Simulation summary

TiF2Cl2 [P2/c], at 4.5 GPa / r2SCAN+D3(BJ) / cell parameter a: 4.779 Å / lattice constant b: 7.293 Å / cell parameter along the c axis: 4.765 Å / crystal density: 3.147 g cm⁻³ / average nearest-neighbour interatomic distance: 1.986 Å / mean bond length between the Ti site and its 2 nearest neighbours: 1.873 Å
monoclinic Li2Zn2AsP [No. 8], +1.2% [100] uniaxial strain / DFT-PBEsol / atomic volume: 15.6 A^3/atom
monoclinic In2AlGaSe4 [No. 8] / PET-MAD-S 1.6 (machine-learned potential) / atomic volume: 27.5 A^3/atom
monoclinic GeSiCSn [No. 9] / HISS / atomic volume: 17.4 A^3/atom
α-quartz SiO2 [P3221] / GLLB-SC / calculated band-gap energy: 9.95 eV; vs measured: band gap 9.0 eV (quartz, approximate)
trigonal Li2BaCaSb2 [No. 164] / DFT (LDA) / elastic tensor component C33: 68.24 GPa / elastic tensor component C44: 33.32 GPa / VRH Poisson's ratio: 0.187 / longitudinal sound speed in the polycrystalline material: 4.215 km/s / shear sound speed (polycrystalline): 2.617 km/s / Debye temperature from elastic constants: 290.4 K
tetragonal Zr2TiSn [No. 123] / DFT-r2SCAN (remark: doubtful: the cell and its end members may not have kept one structure) / alloy formation enthalpy from the Pm-3m parent compounds Ti3Sn and Zr3Sn: 20.41 meV per atom
trigonal CrGa2S4 [No. 164], -1.5% biaxial strain parallel to (0001) / r2SCAN+rVV10 / net magnetic moment μ: 0.55 μB/atom
K2TaNbO6 [Imm2], -2% biaxial strain in the (010) plane / N12 (remark: doubtful: the cell's symmetry or starting geometry may have kept it from a lower structure) / calculated band-gap energy: 1.86 eV; vs measured: unstrained KTa0.5Nb0.5O3 (alloy): band gap 3.6 eV
orthorhombic Hf3BN2 [No. 71] / DFT-r2SCAN / cell parameter a: 3.273 Å / lattice constant b: 4.606 Å / cell parameter along the c axis: 9.823 Å / crystal density: 12.88 g cm⁻³ / average nearest-neighbour interatomic distance: 2.303 Å
LuSc2InN4 [I4/mmm] / PET-OMAD-S (machine-learned potential) / G_H: 130.5 GPa / polycrystalline Young's modulus (Hill): 317.8 GPa / elastic tensor component C11: 351.1 GPa / elastic tensor component C12: 98.10 GPa / elastic tensor component C13: 112.9 GPa / elastic tensor component C33: 340.3 GPa
monoclinic TlMgScI2Br4 [No. 5] / DFT-PBEsol (remark: doubtful) / electron effective mass m*: 1.68 m₀
tetragonal PbNi2Sn2O7 [No. 139], lattice parameters set to BaNi2Sn2O7 values / PBEsol+DMFT / maximum long-time d-shell magnetic moment in the paramagnetic phase: 1.889 μB / largest instantaneous d-electron local moment: 1.918 μB
rhombohedral Sr2PtSe [No. 166] / DFT-r2SCAN / calculated band-gap energy: 1.50 eV
trigonal HfSn2S4Se2 [No. 164] / rVV10 / elastic tensor component C13: 14.02 GPa / elastic tensor component C33: 35.75 GPa / elastic tensor component C44: 8.86 GPa / VRH Poisson's ratio: 0.259
tetragonal Mg2ZnO3 [No. 139], +0.8% [001] uniaxial strain / DFT-PBEsol / atomic volume: 9.5 A^3/atom
trigonal InSiCN [No. 156] / DFT-r2SCAN / atomic volume: 12.6 A^3/atom
rhombohedral HgMg3S4 [No. 160] / DFT-PBEsol / lowest optical phonon frequency at Γ (imaginary shown as negative): 30.38 cm-1
stannite Cu2ZnSiTe4, +0.75% [110] uniaxial strain / DFT-r2SCAN / lowest optical phonon frequency at Γ (imaginary shown as negative): 57.10 cm-1
cubic MoN2 [No. 227] / DFT-r2SCAN / cell parameter a: 8.474 Å / crystal density: 2.706 g cm⁻³ / average nearest-neighbour interatomic distance: 1.835 Å
CuAlI4 [I-4] / r2SCAN+D3(BJ) / atomic volume: 36.0 A^3/atom
rhombohedral TlMnF6 [No. 148], lattice parameters set to TlCoF6 values / DFT-PBEsol (remark: without LO-TO splitting) / highest Γ-point phonon frequency: 561 cm-1
trigonal Ga3AsBi2 [No. 156] / DFT-PBEsol / mean density of states in a window of roughly ±0.2 eV centred on E_F: 0.124 states/eV per atom
trigonal YLuZr [No. 156] / DFT-r2SCAN / ΔH_f: 0.11 eV/atom